Simulation summary

an O vacancy near the interface of amorphous Al2O3 on amorphous SiO2, 4.5 Å into the amorphous SiO2 from interface 2, at a site bonded to 2 Si
functional: DFT (r2SCAN)
remark: one site in one model; a metastable level in HSE06; not converged with the cell's size; the same calculation in HSE06 missed its lab check
thermodynamic transition level ε(+2/+1) relative to the valence band maximum of amorphous Al2O3: 2.12 eV

free-standing (001) slab of tetragonal (P42/nmc) ZrO2 with 8 cation layers, planes indexed in a 3.6 Å × 3.6 Å × 5.2 Å cell, no surface passivation, after in-plane cell relaxation, using pre-relaxation areas
functional: HSE06 on r2SCAN+rVV10 geometries
remark: not checked against measurements
ΔE_bulk of the parent phase relative to the m-phase (P21/c): 95.3 meV per cation

beta-Si3N4, O_i center, charge -1, spin 1/2, about Cs symmetry, nucleus: Si with 1 O at 1.76 Å and 4 N at 1.77 to 1.92 Å, 1.76 Å from the atom with the most spin
functional: PBEsol on HSE06 geometries
remark: this charge is never the stable one
spin density integrated over the atom's Voronoi cell: -0.008 electrons

interstitial H atom near the interface of Al2O3 with GaN(0001), within GaN at 2.5 Å from interface 1, formed by its Ga face (0001) and Al2O3, bonding changes from 1 N at charge +1 to 2 Ga at charge -1
functional: hybrid DFT (HSE06)
remark: one site in one model; its depth differs with its charge
total spin moment in charge state +1: 0.00 μB
shortest bond length of the H atom, to N, charge state +1: 1.008 Å
IAO-based partial atomic charge on H at total charge +1: 0.26 e

wurtzite GaN with In on 8.33% of the cation sites, stress-free, one quasi-random Ga44In4N48 cell
functional: DFT (r2SCAN)
remark: not checked against measurements
basal-plane static dielectric constant at fixed strain: 9.89
static dielectric constant along c at fixed strain: 10.97

gaseous SnH3(NMe2)⁺, doublet, cation of: (dimethylamido)trihydridotin
functional: ωB97X-D3(BJ)
center-to-ligand Sn-H separation: 1.686 Å
Sn–N distance: 2.168 Å
smallest H–Sn–H bond angle: 116 °
∠(H–Sn–H)_max: 118 °
H-Sn-N bond angle: 100 °

amorphous In-Zn oxide (In:Zn = 5:1), Zn atom (bonded to 4 O at 1.88 to 2.14 Å), defect-free, quenched sample 2
functional: HSE06 on r2SCAN geometries
remark: such values missed their lab check; a learned potential made the glass; the sign means little, as η is near 1
QCC C_Q for Zn-67: -24.1 MHz

unsupported (010) nanosheet comprising 6 cationic layers of antipolar Pbca-Hf0.5Zr0.5O2, hkl relative to a 10.0 Å × 5.2 Å × 5.1 Å cell, alternating Hf and Zr cation planes, each surface covered with 2 H2O per 51 Å² cell
functional: r2SCAN on r2SCAN+rVV10 geometries
remark: not checked against measurements
energy with respect to the bulk monoclinic (P21/c) phase and isolated H2O at 0 K: 151.7 meV per cation
ΔE_bulk of the parent phase relative to the m-phase (P21/c): 40.9 meV per cation

gaseous SiHI⁺, doublet, cation of: iodosilylene
functional: ωB97X-D3(BJ)
harmonic vibrational frequency of mode 1 of 3 (ascending order): 458 cm⁻¹
harmonic vibrational frequency of mode 2 of 3 (ascending order): 608 cm⁻¹
harmonic vibrational frequency of mode 3 of 3 (ascending order): 2161 cm⁻¹

amorphous InGaZnO4 (cooled at 270 K/ps), Zn atom (neighbours O at 1.92, 1.92, 1.95 and 2.11 Å; H at 1.70 Å; nearest metal Ga at 2.74 Å; 1.7 Å from the defect) at interstitial H (charge 0; as H on metal; nearest metals Zn at 1.7 Å, Ga at 2.4 Å, Zn at 2.5 Å, Ga at 2.8 Å and In at 3.0 Å)
functional: HSE06 on r2SCAN geometries
remark: a learned potential made the glass; the structure isn't a minimum in HSE06; the isotropic part lacks core polarization; this form is never the stable one in HSE06
⁶⁷Zn isotropic hf coupling: -43.0 MHz
principal value of A(⁶⁷Zn) with the smallest magnitude: -27.4 MHz
⁶⁷Zn hyperfine principal value (intermediate in magnitude): -41.4 MHz
principal ⁶⁷Zn hyperfine coupling constant of largest magnitude: -60.2 MHz

fluorinated wurtzite ZnO (10-10) surface with an F coverage of 11.9 nm⁻², ligand transfer F* + SiCl(CH3)3 → Cl* + SiF(CH3)3, which hands Cl to a top Zn atom (originally bonded to 4 F and 1 O), cell area 1.34 nm²
functional: r2SCAN+rVV10
remark: the surface is metastable, as it has a lower form
r(Cl-Zn) at the TS, bond formed: 2.35 Å
r(Si-F) at the TS, bond formed: 1.96 Å
r(Si-Cl) at the TS, bond broken: 2.54 Å
F–Zn distance at the saddle point, shorter of two bonds broken by the reaction: 2.06 Å
r‡(F-Zn), longer of two cleaved bonds: 2.16 Å
ν_imag of the transition state (lower bound): 141 cm⁻¹

tetragonal Al3Ta in I4/mmm, Ta_Al–V_Al defect complex, D0_22 structure
functional: DFT (PBEsol)
remark: not checked against measurements
pairing energy for Al vacancy and Ta on Al's site (> 0 is attractive): 0.27 eV

gaseous Sn(OtBu)2
functional: ωB97M-V//PBE0-D3(BJ)
multiplicity (2S + 1) of the ground state: 1

bare Mo(110), reaction C4H10O3P* + H2O → BuPO3H2 + OH* at a full inhibitor layer of butylphosphonic acid (bound by BuPO3H2 → PC4H10O3* + ½ H2; 5.9 per nm²), 1.54 nm² cell
functional: RPBE//r2SCAN+rVV10
remark: r2SCAN+rVV10 missed its lab check on layers' densities and losses; a higher saddle may lie on the way; includes a rearrangement of the surface; other bonds change too
activation barrier from the adsorbed state: 1.27 eV

hexagonal ZrP in P6_3/mmc, r2SCAN lattice parameters and atomic positions
functional: HSE06 + Boltzmann transport with a constant mean free path
remark: not checked against measurements
orbital contribution to the transverse MR ratio (3-axis avg., B·λ = 100 T·nm): 4.1 %
orbital contribution to the transverse MR ratio (3-axis avg., B·λ = 1000 T·nm): 110 %
longitudinal orbital magnetoresistance Δρ/ρ at Bℓ = 100 T nm, averaged over three axes: 2.2 %
longitudinal orbital magnetoresistance Δρ/ρ at Bℓ = 1000 T nm, averaged over three axes: 37 %

gaseous RhOF, name: fluorooxorhodium
functional: B2GP-PLYP-D3(BJ)//ωB97X-D3(BJ)
remark: the singlet is spin-contaminated, so the true gap is probably about twice this
singlet–triplet splitting ΔEST (singlet minus triplet, no ZPE): 0.27 eV

wurtzite GaN with Mg on 16.7% of the cation sites and Hf on 16.7% of the cation sites, (0001) film at +2% biaxial strain, one quasi-random Ga32Mg8Hf8N48 cell
functional: HSE06 on r2SCAN+rVV10 geometries
remark: this method missed its lab check
calculated VBM–CBM gap (counting any defect levels): 2.78 eV

orthorhombic NiSi in Pnma, free-standing (010) slab, 3 nm thick,, 18 ML, T = 300 K, I ∥ [100], atomic-sphere projection
functional: DFT (r2SCAN)
fraction of the ballistic conductance carried by layer 1 from the top (Ni/Si): 7.7 %
fraction of the ballistic conductance carried by layer 2 from the top (Ni/Si): 5.5 %
fraction of the ballistic conductance carried by layer 3 from the top (Ni/Si): 5.1 %
fraction of the ballistic conductance carried by layer 4 from the top (Ni/Si): 5.1 %
fraction of the ballistic conductance carried by layer 5 from the top (Ni/Si): 5.2 %
fraction of the ballistic conductance carried by layer 6 from the top (Ni/Si): 5.3 %

GaN (P63mc) with Zn on 2.08% of the Ga sites (9.2×10²⁰ cm⁻³), periodic array of neutral dopants, at the undoped r2SCAN lattice, no spin-orbit coupling
functional: HSE06 on r2SCAN geometries
remark: this method missed its lab check
calculated ΔEg on doping (host-like band edges): -0.101 eV

Si(100)-2×1:Cl, with a single Cl on every dimer atom, reaction Cl* + SiH3Cl → H* + SiH2Cl2, 1.18 nm² supercell, gas pressure 10 Pa
functional: transition-state theory on HSE06-D3(BJ)//r2SCAN+rVV10
remark: r2SCAN+rVV10 missed its lab check on sticking probabilities
Arrhenius Ea of the reaction from the adsorbed state at 250 °C: 1.43 eV
log10 of the rate constant from the adsorbed state in s⁻¹ at 250 °C: -2.7
log10 of the rate constant of the reverse reaction in s⁻¹ at 250 °C: -3.5
log10 of the reaction probability per surface collision at 250 °C: -16.0

TS1 for Mo–O cleavage by H2SO4 in the MoO3 cluster model MoO2(OH)-OMoO2OH in aqueous solution, 3 further explicit waters, etchant at 1 mol/L, its parts already together, a path on which the metal first binds the new group; at this point: Mo-O forms
functional: ωB97M-V/SMD//B3LYP-D4
Wiberg bond order (WBO) of the molybdenum–oxygen bond to the leaving group: 0.81
q_IAO(central Mo): 1.94 e
leaving-oxygen IAO charge: -0.82 e
Wiberg index for the partially formed Mo-O bond: 0.04

monoclinic Ga2O3, H_i–N_O pair, charge +1, spin 1/2, on the O site with 3 Ga at a mean 1.87 Å, about C1 symmetry, nucleus: O with 3 Ga at 1.84 to 1.94 Å, 2.95 Å from the atom with the most spin
functional: DD-PBE0 on HSE06 geometries
remark: this charge is never the stable one
isotropic ¹⁷O hyperfine constant A_iso: -4.78 MHz
anisotropic part b of the ¹⁷O hyperfine interaction (A∥ = a_iso + 2b): -4.22 MHz
¹⁷O quadrupole coupling constant: 6.26 MHz
spin density integrated over the atom's Voronoi cell: 0.023 electrons

SiMe2(NMe2)2 adsorbed on bare CoSi2(111), ending in a Si-Co-Si trilayer, intact molecule, surface coverage 0.91 nm^-2
functional: r2SCAN+rVV10
remark: not checked against measurements
E_ads (negative for stable adsorption): -1.29 eV

cubic Al3Sc in Pm-3m, Ru_Al center
functional: RPBE
remark: not checked against measurements
relative formation energy of Ru (most stable site = 0) under extreme Al-rich conditions, at which a native defect forms at no energy cost: 0.37 eV
relative formation energy of Ru (most stable site = 0) under extreme Sc-rich conditions, at which a native defect forms at no energy cost: 0.00 eV
formation energy relative to the most stable Ru site, at the midpoint of the chemical potential range: 0.00 eV